Computed values

YInGaN₃ (space group P2₁, No. 4) by HSEsol -> calculated smallest direct gap 2.748 eV
Cd₂OS(010) surface (space group Cm, No. 8), d_slab = 9.7 Å by HSE06 -> calculated smallest direct gap 1.988 eV
GaSe₂ (space group P1̄, No. 2), two-dimensional (2D) nanosheet, 1-layer slab by HISS -> calculated smallest direct gap 1.957 eV, hole mass (harmonic mean over directions) 1.657 m_e
LiLuS₂(101) surface (space group I4₁/amd, No. 141), d_slab = 9.5 Å by HISS+SOC -> calculated smallest direct gap 4.095 eV